Simulation summary

r2SCAN ΔSCF on HSE06 geometries gives a Si atom (bonded to 1 F at 1.61 Å and 3 Si at 2.34 to 2.40 Å; bonded to the added F; 0.7 Å into the Si from the interface) at a Si dangling bond (backed by three Si) with added F (charge 0; 0.1 Å into the amorphous HfO2 from the interface) in a stack of HfO2/Si(001) (remark: atoms' shifts narrowly missed their lab check; one small model of the interface; the frozen core made Si's shifts 12% too large in test molecules) a core-level Si 2p binding-energy shift (relative to the mean line inside the Si without the defect) of 1.09 eV.
r2SCAN ΔSCF on HSE06 geometries gives a Si atom (bonded to 3 Si at 2.36 to 2.40 Å; 2.1 Å from the defect's centre; 3.4 Å into the Si from the interface) at a Si vacancy (charge 0; 2.1 Å into the Si from the interface) in a stack of SiO2/Si(001) stack under +1.5% biaxial strain (tensile) (remark: atoms' shifts narrowly missed their lab check; one small model of the interface; atoms move off their sites; the frozen core made Si's shifts 12% too large in test molecules) a core-level Si 2p binding-energy shift (relative to the mean line inside the Si without the defect) of -0.42 eV.
HSE06 ΔSCF gives a Si atom (bonded to 3 N at 1.73 to 1.80 Å; 1.7 Å from the defect's centre; 4.5 Å into the amorphous Si3N4 from the interface at the Ga face (0001) of GaN) at an N vacancy (charge 0; spin moment 1 μB; 3.4 Å into the amorphous Si3N4 from the interface at the Ga face (0001) of GaN) in a stack of Si3N4/GaN system (polar GaN orientations) (remark: atoms' shifts narrowly missed their lab check; one small model of the interface; the mean of any spin-split line; the frozen core made Si's shifts 12% too large in test molecules) a core-level Si 2p binding-energy shift (relative to the same atom without the defect) of -0.82 eV.
r2SCAN ΔSCF on HSE06 geometries gives a Si atom (bonded to 2 Si at 2.31 to 2.35 Å and 1 Ge at 2.40 Å; 2.4 Å from the defect's centre; 1.7 Å into the Si0.75Ge0.25 from the Si0.75Ge0.25/SiO2 interface at the channel's upper face) at a Si vacancy with added 3 H (charge -1; 3.2 Å into the Si0.75Ge0.25 from the Si0.75Ge0.25/SiO2 interface at the channel's upper face) in a stack of HfO2/SiO2 on strained Si0.75Ge0.25(001) lattice-matched in plane to Si (remark: atoms' shifts narrowly missed their lab check; one small model of the interface; the alloy is an ordered stand-in; the frozen core made Si's shifts 12% too large in test molecules) a core-level Si 2p binding-energy shift (relative to the mean line inside the Si0.75Ge0.25 without the defect) of -1.44 eV.